Calculated properties

[PBEsol] AlN:Ca,Si (8.33 and 8.33 cat%, respectively), layered hexagonal structure with the layers fixed flat, wz (0001) in-plane lattice, ε∥ = +1%, 1 SQS, Al40Ca4Si4N48 (remark: not checked against measurements): energy relative to the wurtzite film = 345.7 meV per formula unit
[PBEsol] layered hexagonal (held flat) Al0.75Sc0.25N with La on 8.33% of the cation sites, clamped to the wurtzite phase's (0001) plane at +1% biaxial strain, one quasi-random Al32Sc12La4N48 cell (remark: not checked against measurements): energy relative to the wurtzite film = 236.3 meV per formula unit
[LDA] B-doped layered hexagonal Al0.75Sc0.25N (8.33% of cation sites, layers held flat), wz (0001) in-plane lattice, ε∥ = +1%, 1 SQS, Al32Sc12B4N48 (remark: not checked against measurements): energy relative to the wurtzite film = 133.2 meV per formula unit
[r2SCAN+rVV10] Lu-doped layered hexagonal GaN (8.33% of cation sites, layers held flat), wz (0001) in-plane lattice, ε∥ = +2%, 1 SQS, Ga44Lu4N48 (remark: not checked against measurements): energy relative to the wurtzite film = 418.2 meV per formula unit
[r2SCAN] Sc-doped layered hexagonal GaN (41.7% of cation sites, layers held flat), wz (0001) in-plane lattice, ε∥ = -3%, 1 SQS, Ga28Sc20N48 (remark: not checked against measurements): energy relative to the wurtzite film = 459.0 meV per formula unit
[r2SCAN] Ga-doped layered hexagonal Al0.75Sc0.25N (8.33% of cation sites, layers held flat), wz (0001) in-plane lattice, ε∥ = -2%, 1 SQS, Al32Sc12Ga4N48 (remark: not checked against measurements): energy relative to the wurtzite film = 468.7 meV per formula unit
[LDA] Sc-doped layered hexagonal AlN (8.33% of cation sites, layers held flat), wz (0001) in-plane lattice, ε∥ = 0%, 1 SQS, Al44Sc4N48 (remark: not checked against measurements): energy relative to the wurtzite film = 343.2 meV per formula unit
[r2SCAN+rVV10] B-doped layered hexagonal AlN (16.7% of cation sites, layers held flat), wz (0001) in-plane lattice, ε∥ = -3%, 1 SQS, Al40B8N48 (remark: not checked against measurements): energy relative to the wurtzite film = 472.4 meV per formula unit
[LDA] layered hexagonal (held flat) GaN with Gd on 16.7% of the cation sites, clamped to the wurtzite phase's (0001) plane at -1% biaxial strain, one quasi-random Ga40Gd8N48 cell (remark: not checked against measurements): energy relative to the wurtzite film = 499.4 meV per formula unit
[r2SCAN+rVV10] Sc-doped layered hexagonal GaN (50% of cation sites, layers held flat), wz (0001) in-plane lattice, ε∥ = +3%, 1 SQS, Ga24Sc24N48 (remark: not checked against measurements): energy relative to the wurtzite film = 60.6 meV per formula unit
[LDA] Y-doped layered hexagonal AlN (16.7% of cation sites, layers held flat), wz (0001) in-plane lattice, ε∥ = +2%, 1 SQS, Al40Y8N48 (remark: not checked against measurements): energy relative to the wurtzite film = 238.9 meV per formula unit
[LDA] In-doped layered hexagonal GaN (33.3% of cation sites, layers held flat), wz (0001) in-plane lattice, ε∥ = -2%, 1 SQS, Ga32In16N48 (remark: not checked against measurements): energy relative to the wurtzite film = 613.3 meV per formula unit
[LDA] La-doped layered hexagonal GaN (8.33% of cation sites, layers held flat), wz (0001) in-plane lattice, ε∥ = +3%, 1 SQS, Ga44La4N48 (remark: not checked against measurements): energy relative to the wurtzite film = 384.9 meV per formula unit
[HSE06 on r2SCAN+rVV10 geometries] Sc-doped layered hexagonal GaN (16.7% of cation sites, layers held flat), wz (0001) in-plane lattice, ε∥ = -2%, 1 SQS, Ga40Sc8N48 (remark: not checked against measurements): energy relative to the wurtzite film = 561.1 meV per formula unit
[LDA] La-doped layered hexagonal AlN (8.33% of cation sites, layers held flat), wz (0001) in-plane lattice, ε∥ = 0%, 1 SQS, Al44La4N48 (remark: not checked against measurements): energy relative to the wurtzite film = 421.2 meV per formula unit
[PBEsol] AlN:Zn,Si (8.33 and 8.33 cat%, respectively), layered hexagonal structure with the layers fixed flat, wz (0001) in-plane lattice, ε∥ = +2%, 1 SQS, Al40Zn4Si4N48 (remark: not checked against measurements): energy relative to the wurtzite film = 278.6 meV per formula unit